First-principles data

Calculations on indium gallium oxide (InGaO₃) (No. 12) (at 16 GPa) with r²SCAN yield a maximum distance from O to its first-shell neighbors of 2.305 Å and a volume strain ε_V of -8.592 %.

Calculations on TaNbO5 (Pm) (+1% uniaxial strain along [001]) with GGA-PBEsol yield a maximum distance from O to its first-shell neighbors of 2.163 Å and a mean transverse normal strain of -0.441 %.

Calculations on ordered Zr₀.₂₅Ti₀.₇₅O₂ (No. 8) (+0.8% biaxial strain in the (100) plane) with GGA-PBE yield a maximum distance from O to its first-shell neighbors of 2.225 Å and a relative change in the (100) interplanar spacing of -0.795 %.

Calculations on SnGeO4 (Pmn21) (-2% biaxial strain in the (010) plane) with GGA-PBE yield a maximum distance from O to its first-shell neighbors of 2.112 Å.